Calculated properties

Au3Pd4 (C2/m)
functional: r2SCAN
magnetic moment: 0.0 μB/atom

BeCdGe2Sb4 (I-4)
functional: r2SCAN
magnetic moment: 0.0 μB/atom

Li3YIn4 (R-3m)
functional: r2SCAN
magnetic moment: 0.0 μB/atom

Sr2MnSbO6 (I4/m)
functional: r2SCAN
remark: the magnetic order is undecided
magnetic moment: 0.4 μB/atom

Ti4Tl2O9 (C2/m)
functional: r2SCAN
magnetic moment: 0.0 μB/atom

GaInTe (P3m1)
functional: r2SCAN
magnetic moment: 0.0 μB/atom

ordered ZnTe0.8Se0.2 (I-4)
functional: r2SCAN
magnetic moment: 0.0 μB/atom

Ti2GeO6 (Ibam)
functional: r2SCAN
magnetic moment: 0.0 μB/atom

Ca2CN2F2 (P-3m1)
functional: rev-vdW-DF2
magnetic moment: 0.0 μB/atom

InKBr4 (Pnna)
functional: HSE06+D3
magnetic moment: 0.0 μB/atom

ScNi3Si2 (Pmmn)
functional: r2SCAN
magnetic moment: 0.0 μB/atom

Mo2YSbO9 (C2/c)
functional: r2SCAN+rVV10
magnetic moment: 0.0 μB/atom